Simulation summary

4H-SiC (space group P6_3mc), Ge_C center, 4H phase, 1×10²⁰ cm⁻³ defects on C h sites, charge state +1, 1 unpaired spin each, without free-carrier scattering, orientationally averaged by r2SCAN + T-matrix and Boltzmann transport (remark: this method missed its lab check on dopants that give free carriers; the defect's scattering is probably a little low; leaves out scattering by the defect's spin or reorientation; rough, as its electronic state depends on the k-points) → lattice thermal conductivity at 200 K 236 W/(m K), lattice thermal conductivity at 400 K 113 W/(m K), lattice thermal conductivity at 600 K 79.2 W/(m K)